Computed values

formula  space group  method  result  measured
CoP2Ta  Pnma  DFT (r2SCAN)  formation energy from the elements -0.72 eV/atom  -
La5N6Y  C2/m  DFT (r2SCAN)  average Bader charge of La 1.81 e; average Bader charge of Y 1.98 e; average Bader charge of N -1.84 e  -
B2H12Li2N2  P212121  r2SCAN+rVV10  stiffness coefficient c11 40.8 GPa; stiffness coefficient c12 13.5 GPa; stiffness coefficient c13 7.6 GPa; stiffness coefficient c22 33.4 GPa; stiffness coefficient c23 6.6 GPa; stiffness coefficient c33 22.0 GPa  -
Ag4BaF12  Im-3m  DFT (r2SCAN)  net spin moment 0.00 μ_B/atom  -
P2Zn3  Ia-3  DFT (r2SCAN)  bandgap (r2SCAN, SOC not included) 0.62 eV  P2Zn3 (P42/nmc): band gap 1.5 eV (300 K, direct)
AlFe2Y  Pmma  DFT (r2SCAN)  bulk elastic modulus 90 GPa  -
LaAg4Zn  F-43m  DFT (r2SCAN)  average volume of lanthanum atoms by Bader partitioning 22.2 Å^3; average volume of silver atoms by Bader partitioning 19.9 Å^3; average volume of zinc atoms by Bader partitioning 20.8 Å^3  -
ordered Sc2Te2.5S0.5  C2/m  r2SCAN+rVV10  ω_p 1.49 eV; √⟨v_F²⟩ 3.49 ×10⁵ m/s; electrical resistivity times electron MFP 82.1 ×10⁻¹⁶ Ω m²; lowest plasma frequency ω_p 1.21 eV; maximum plasma frequency 1.80 eV; ρ_0λ along the best axis 61.7 ×10⁻¹⁶ Ω m²  -
Ag2Cu4Y3  C2/m  DFT (r2SCAN)  perceptual lightness L* 85; colour parameter a* -1; yellowness (b*) 24; chroma C* 24  -
Y2Co  C2/m  DFT (r2SCAN)  ω_p 1.69 eV; √⟨v_F²⟩ 2.17 ×10⁵ m/s; electrical resistivity times electron MFP 39.3 ×10⁻¹⁶ Ω m²; lowest plasma frequency ω_p 1.37 eV; maximum plasma frequency 1.91 eV; ρ_0λ along the best axis 31.8 ×10⁻¹⁶ Ω m²  -
GeO2  P6322  DFT (r2SCAN)  energy separation between the two highest valence bands 0.00 eV  -
SrNiF5  C2/c  hybrid DFT (HSE06)  theoretical band gap E_g 3.60 eV  -
Al4Ge2LaPd  R-3m  DFT (r2SCAN)  imaginary part of the interband dielectric function at 3 eV 13; imaginary part of the interband dielectric function at 5 eV 9.7  -
AlRuZn2  Immm  DFT (r2SCAN)  perceptual lightness L* 74; colour parameter a* 0.00; yellowness (b*) 6; chroma C* 6  -
Ba2Cu2Sn  C2/c  DFT (r2SCAN)  number of 5p electrons per tin atom in filled states 4.0; mean energy of the filled tin 5p states measured from the Fermi level -1.72 eV  -
Ba3Au2Zn4  C2/m  DFT (r2SCAN)  stiffness coefficient c46 -1.2 GPa  -